Within r2SCAN+D3(BJ)-ATM, a (1 0 0)-oriented CaZn2Si2 surface (space group I4/mmm) (t_film = 8.3 Å) (remark: doubtful) is found to have a density of states N(E) averaged over approximately E_F ± 0.2 eV of 0.290 states/eV per atom.
a (1 0 1)-oriented Nb4Sn3 surface (space group I4/mmm) (t_film = 10.6 Å) was studied in mBEEF, where its density of states N(E) averaged over approximately E_F ± 0.2 eV equals 0.702 states/eV per atom.
Within HSE06, the (100) surface of CaAg2Ga2 (space group P4/nmm) (6.4 Å film) (remark: doubtful) is found to have a density of states N(E) averaged over approximately E_F ± 0.2 eV of 0.343 states/eV per atom.
Within HISS, a (010) surface slab of Fe2Zr3Si4 (ca. 8 Å thick, in the ordered crystal's own setting) is found to have a density of states N(E) averaged over approximately E_F ± 0.2 eV of 0.286 states/eV per atom, a spin polarization ratio near the Fermi energy of -5.02 % and a maximum site-projected spin moment of 2.764 μ_B.
a (11-20)-oriented PtPd3 surface (space group P-6m2) (t_film = 6.8 Å) was studied in TASK, where its density of states N(E) averaged over approximately E_F ± 0.2 eV equals 1.720 states/eV per atom.
Within MS-PBEl, a (1 0 0)-oriented Ag2Al surface (space group P4/nmm) (t_film = 7.1 Å) (remark: doubtful) is found to have a density of states N(E) averaged over approximately E_F ± 0.2 eV of 0.390 states/eV per atom.
Within HSE06+D3(BJ), a sheet of NbWS3Se (space group Pm) (1 layer) is found to have a density of states N(E) averaged over approximately E_F ± 0.2 eV of 0.308 states/eV per atom.
Within PBEsol, a (1 1 0)-oriented Co3Ni2Si5 surface (space group P4/mmm) (t_film = 3.9 Å) (remark: doubtful) is found to have a density of states N(E) averaged over approximately E_F ± 0.2 eV of 0.526 states/eV per atom.
Within PBEsol, a (1 0 0)-oriented RhCuSe4 surface (space group P2/m) (t_film = 4.8 Å) is found to have a density of states N(E) averaged over approximately E_F ± 0.2 eV of 0.707 states/eV per atom.
Within PBEsol, a (1 1 0)-oriented VMnRuZn surface (space group F-43m) (t_film = 8.3 Å) (remark: doubtful) is found to have a density of states N(E) averaged over approximately E_F ± 0.2 eV of 0.827 states/eV per atom, a spin polarization ratio near the Fermi energy of -25.37 % and a maximum site-projected spin moment of 3.425 μ_B.
Within SOGGA, a (1 1 0)-oriented Ti4CoZn3 surface (space group P4/mmm) (t_film = 10.7 Å) is found to have a density of states N(E) averaged over approximately E_F ± 0.2 eV of 0.891 states/eV per atom, a spin polarization ratio near the Fermi energy of 3.24 % and a maximum site-projected spin moment of 0.863 μ_B.
a (0 1 0)-oriented Sr2Ni2Sn2N surface (space group C2/m) (t_film = 10.4 Å) was studied in r²SCAN, where its density of states N(E) averaged over approximately E_F ± 0.2 eV equals 0.468 states/eV per atom.